When Cu₂S₃SeSnZn in P1 is calculated with r²SCAN, the number of 5p electrons per tin atom in filled states is 2.0, the number of 4p electrons per selenium atom in filled states is 4.8, the selenium 4p band centre (filled states only, valence band top at zero) is -3.64 eV, the number of 3p electrons per sulfur atom in filled states is 4.9 and the sulfur 3p band centre (filled states only, valence band top at zero) is -4.20 eV.
We ran r2SCAN+rVV10 on Br₂Rb₂Se₂U in I4/mmm and found that its number of 4p electrons per rubidium atom in filled states is 6.0, its rubidium 4p band centre (filled states only, valence band top at zero) is -11.11 eV, its number of 6d electrons per uranium atom in filled states is 2.4, its number of 5f electrons per uranium atom in filled states is 2.9, its uranium 5f band centre (filled states only, valence band top at zero) is -0.74 eV and its number of 4p electrons per selenium atom in filled states is 4.6.
We ran r²SCAN on CIn₄N₃Ti₈ in P-3m1 and found that its number of 3d electrons per titanium atom in filled states is 2.7, its band center ε_3d − E_F of occupied Ti states is -2.50 eV, its number of 5s electrons per indium atom in filled states is 1.1, its band center ε_5s − E_F of occupied In states is -5.89 eV, its number of 5p electrons per indium atom in filled states is 2.3 and its band center ε_5p − E_F of occupied In states is -3.22 eV.
When Ge2SiO6 in C2/c is calculated with r²SCAN, the number of 2p electrons per oxygen atom in filled states is 5.1 and the oxygen 2p band centre (filled states only, valence band top at zero) is -2.29 eV.
When Ge₂LaPd₅Y in P4/mmm is calculated with r²SCAN, the number of 5d electrons per lanthanum atom in filled states is 2.1, the band center ε_5d − E_F of occupied La states is -3.09 eV, the number of 4f electrons per lanthanum atom in filled states is 0.2, the band center ε_4f − E_F of occupied La states is -2.81 eV, the number of 4d electrons per yttrium atom in filled states is 1.8 and the band center ε_4d − E_F of occupied Y states is -2.67 eV.
We ran r²SCAN on As₂BaPd₃ in C2/m and found that its number of 5p electrons per barium atom in filled states is 6.0, its band center ε_5p − E_F of occupied Ba states is -13.66 eV, its number of 4d electrons per palladium atom in filled states is 9.3, its band center ε_4d − E_F of occupied Pd states is -3.17 eV, its number of 4s electrons per arsenic atom in filled states is 1.7 and its band center ε_4s − E_F of occupied As states is -11.43 eV.
We ran r²SCAN on HHfN in F-43m and found that its number of 5d electrons per hafnium atom in filled states is 2.2, its hafnium 5d band centre (filled states only, valence band top at zero) is -3.87 eV, its number of 2p electrons per nitrogen atom in filled states is 4.2, its nitrogen 2p band centre (filled states only, valence band top at zero) is -3.00 eV, its number of 1s electrons per hydrogen atom in filled states is 1.2 and its hydrogen 1s band centre (filled states only, valence band top at zero) is -4.20 eV.
When lautite (CuAsS) in Pnma is calculated with r²SCAN, the number of 3d electrons per copper atom in filled states is 9.7, the band center ε_3d − E_F of occupied Cu states is -2.90 eV, the number of 4s electrons per arsenic atom in filled states is 1.7, the band center ε_4s − E_F of occupied As states is -12.06 eV, the number of 4p electrons per arsenic atom in filled states is 3.2 and the number of 3p electrons per sulfur atom in filled states is 4.7.
When C₃H₁₀Br₃HgN in P2₁/c is calculated with r2SCAN+rVV10, the number of 2p electrons per nitrogen atom in filled states is 2.9, the nitrogen 2p band centre (filled states only, valence band top at zero) is -6.76 eV, the number of 1s electrons per hydrogen atom in filled states is 0.6, the hydrogen 1s band centre (filled states only, valence band top at zero) is -5.15 eV, the number of 5d electrons per mercury atom in filled states is 10 and the mercury 5d band centre (filled states only, valence band top at zero) is -5.37 eV.
When Ca₈PtSn₂ in C2/m is calculated with r²SCAN, the number of 5d electrons per platinum atom in filled states is 9.5, the band center ε_5d − E_F of occupied Pt states is -3.05 eV, the number of 5s electrons per tin atom in filled states is 1.7, the band center ε_5s − E_F of occupied Sn states is -7.40 eV, the number of 5p electrons per tin atom in filled states is 4.5 and the band center ε_5p − E_F of occupied Sn states is -1.97 eV.
When HfMnS₃Tl in Cmcm is calculated with r²SCAN, the number of 6s electrons per thallium atom in filled states is 1.9, the band center ε_6s − E_F of occupied Tl states is -6.03 eV, the number of 6p electrons per thallium atom in filled states is 0.9, the number of 3d electrons per manganese atom in filled states is 5.5, the band center ε_3d − E_F of occupied Mn states is -3.44 eV and the number of 5d electrons per hafnium atom in filled states is 2.9.
We ran r²SCAN on Pd5Au2Zn in I4/mmm and found that its number of 4d electrons per palladium atom in filled states is 9.4, its band center ε_4d − E_F of occupied Pd states is -2.34 eV, its number of 5d electrons per gold atom in filled states is 9.7, its band center ε_5d − E_F of occupied Au states is -4.23 eV, its number of 3d electrons per zinc atom in filled states is 10 and its band center ε_3d − E_F of occupied Zn states is -7.17 eV.
We ran r²SCAN on As₃CaGeRh₆ in P-6m2 and found that its number of 4s electrons per arsenic atom in filled states is 1.6, its band center ε_4s − E_F of occupied As states is -12.25 eV, its number of 4p electrons per arsenic atom in filled states is 3.5 and its band center ε_4p − E_F of occupied As states is -4.72 eV.
When MgIn2S4 in P4122 is calculated with r²SCAN, the number of 5s electrons per indium atom in filled states is 0.9, the indium 5s band centre (filled states only, valence band top at zero) is -5.99 eV, the number of 5p electrons per indium atom in filled states is 1.5, the number of 3p electrons per sulfur atom in filled states is 4.9 and the sulfur 3p band centre (filled states only, valence band top at zero) is -1.88 eV.
We ran r²SCAN on CdLi₂Pb in F-43m and found that its number of 4d electrons per cadmium atom in filled states is 10, its band center ε_4d − E_F of occupied Cd states is -9.85 eV, its number of 6s electrons per lead atom in filled states is 1.7, its band center ε_6s − E_F of occupied Pb states is -9.40 eV, its number of 6p electrons per lead atom in filled states is 4.1 and its band center ε_6p − E_F of occupied Pb states is -2.86 eV.
When GdTe₂Tl in R-3m is calculated with r2SCAN+rVV10, the number of 6s electrons per thallium atom in filled states is 1.9, the thallium 6s band centre (filled states only, valence band top at zero) is -5.29 eV, the number of 6p electrons per thallium atom in filled states is 1.0, the number of 5d electrons per gadolinium atom in filled states is 1.9, the number of 4f electrons per gadolinium atom in filled states is 7.1 and the gadolinium 4f band centre (filled states only, valence band top at zero) is -5.93 eV.
When Ag₃Cl₂F₆Sb in C2/m is calculated with r²SCAN, the number of 3p electrons per chlorine atom in filled states is 5.5, the chlorine 3p band centre (filled states only, valence band top at zero) is -2.92 eV, the number of 2p electrons per fluorine atom in filled states is 5.6 and the fluorine 2p band centre (filled states only, valence band top at zero) is -5.06 eV.
When AgSbSr₂ in Amm2 is calculated with r2SCAN+rVV10, the number of 4d electrons per silver atom in filled states is 9.9, the band center ε_4d − E_F of occupied Ag states is -4.69 eV, the number of 5s electrons per antimony atom in filled states is 1.8, the band center ε_5s − E_F of occupied Sb states is -8.93 eV, the number of 5p electrons per antimony atom in filled states is 4.8 and the band center ε_5p − E_F of occupied Sb states is -1.81 eV.
We ran r2SCAN+rVV10 on AmIO in P4/nmm and found that its number of 5p electrons per iodine atom in filled states is 5.2 and its band center ε_5p − E_F of occupied I states is -2.42 eV.
When C₁₄H₁₇NO₃ in P-1 is calculated with r2SCAN+rVV10, the number of 2p electrons per nitrogen atom in filled states is 3.7 and the nitrogen 2p band centre (filled states only, valence band top at zero) is -5.94 eV.
We ran r²SCAN on C₃Ga₃Mn₄Zr₂ in C2/c and found that its number of 4d electrons per zirconium atom in filled states is 3.0, its band center ε_4d − E_F of occupied Zr states is -2.95 eV, its number of 3d electrons per manganese atom in filled states is 5.7, its band center ε_3d − E_F of occupied Mn states is -2.65 eV, its number of 4s electrons per gallium atom in filled states is 1.0 and its band center ε_4s − E_F of occupied Ga states is -7.36 eV.
When CrRhPt in I4mm is calculated with r²SCAN, the number of 3d electrons per chromium atom in filled states is 4.9, the band center ε_3d − E_F of occupied Cr states is -2.19 eV, the number of 4d electrons per rhodium atom in filled states is 8.3, the band center ε_4d − E_F of occupied Rh states is -2.71 eV, the number of 5d electrons per platinum atom in filled states is 8.9 and the band center ε_5d − E_F of occupied Pt states is -3.80 eV.
When As₂CrTi in P-3m1 is calculated with r²SCAN, the number of 4p electrons per arsenic atom in filled states is 3.8 and the band center ε_4p − E_F of occupied As states is -3.56 eV.
When Ge₂Na₃NpTe₆ in C2/m is calculated with r2SCAN+rVV10, the number of 6d electrons per neptunium atom in filled states is 2.4, the number of 5f electrons per neptunium atom in filled states is 4.0, the band center ε_5f − E_F of occupied Np states is -1.06 eV, the number of 4s electrons per germanium atom in filled states is 1.8, the band center ε_4s − E_F of occupied Ge states is -6.94 eV and the number of 4p electrons per germanium atom in filled states is 2.1.
We ran r2SCAN+rVV10 on Cl₈EuSr₃ in I4/mmm and found that its number of 5d electrons per europium atom in filled states is 0.8, its europium 5d band centre (filled states only, valence band top at zero) is -5.82 eV, its number of 4f electrons per europium atom in filled states is 7.0, its europium 4f band centre (filled states only, valence band top at zero) is -0.09 eV, its number of 3p electrons per chlorine atom in filled states is 5.7 and its chlorine 3p band centre (filled states only, valence band top at zero) is -5.39 eV.
When Al₁₆Ru₇Zr₆ in Fm-3m is calculated with r²SCAN, the number of 4d electrons per zirconium atom in filled states is 3.0, the band center ε_4d − E_F of occupied Zr states is -1.98 eV, the number of 4d electrons per ruthenium atom in filled states is 7.6, the band center ε_4d − E_F of occupied Ru states is -2.51 eV, the number of 3p electrons per aluminum atom in filled states is 2.1 and the band center ε_3p − E_F of occupied Al states is -3.55 eV.
When Co₂GaZn in I4/mmm is calculated with r²SCAN, the number of 3d electrons per cobalt atom in filled states is 8.0, the band center ε_3d − E_F of occupied Co states is -1.66 eV, the number of 3d electrons per zinc atom in filled states is 9.9, the band center ε_3d − E_F of occupied Zn states is -7.31 eV, the number of 4s electrons per gallium atom in filled states is 1.3 and the band center ε_4s − E_F of occupied Ga states is -7.42 eV.
We ran r2SCAN+rVV10 on Au₄BaSb₂Sn in P4/mmm and found that its number of 5p electrons per barium atom in filled states is 6.0, its band center ε_5p − E_F of occupied Ba states is -13.99 eV, its number of 5d electrons per gold atom in filled states is 9.7, its band center ε_5d − E_F of occupied Au states is -4.73 eV, its number of 5s electrons per tin atom in filled states is 1.7 and its band center ε_5s − E_F of occupied Sn states is -7.44 eV.
We ran r²SCAN on Nb₅Ti in Cmmm and found that its number of 3d electrons per titanium atom in filled states is 2.7, its band center ε_3d − E_F of occupied Ti states is -1.22 eV, its number of 4d electrons per niobium atom in filled states is 4.3 and its band center ε_4d − E_F of occupied Nb states is -1.65 eV.
When As₂CaNa₂Sn in Pmc2₁ is calculated with r2SCAN+rVV10, the number of 5s electrons per tin atom in filled states is 1.6, the tin 5s band centre (filled states only, valence band top at zero) is -6.97 eV, the number of 5p electrons per tin atom in filled states is 2.6, the number of 4s electrons per arsenic atom in filled states is 1.7, the arsenic 4s band centre (filled states only, valence band top at zero) is -10.29 eV and the number of 4p electrons per arsenic atom in filled states is 4.3.
When AsFeO₅Pa in C2/c is calculated with r2SCAN+U, the number of 3d electrons per iron atom in filled states is 6.1, the iron 3d band centre (filled states only, valence band top at zero) is -3.39 eV, the number of 6d electrons per protactinium atom in filled states is 1.6, the protactinium 6d band centre (filled states only, valence band top at zero) is -4.49 eV, the number of 5f electrons per protactinium atom in filled states is 1.5 and the protactinium 5f band centre (filled states only, valence band top at zero) is -3.01 eV.
We ran r2SCAN+U on Br₁₂Ce₇Tc in R-3 and found that its number of 4p electrons per bromine atom in filled states is 5.4 and its band center ε_4p − E_F of occupied Br states is -5.36 eV.